According to r²SCAN on HSE06 geometries, a defect pair of a tantalum dopant on a zirconium site and a calcium dopant on a zirconium site in m-zirconia (charge 0, spin 1/2, about C1 symmetry, nucleus: Zr with 7 O at 2.07 to 2.22 Å, 2.22 Å from the atom with the most spin) (remark: this charge is never the stable one; the isotropic part is numerically unsure by about 3 MHz; the isotropic part lacks core polarization; in a test radical the isotropic part was over 25% off the all-electron value) has an a_iso(⁹¹Zr) of 9.66 MHz.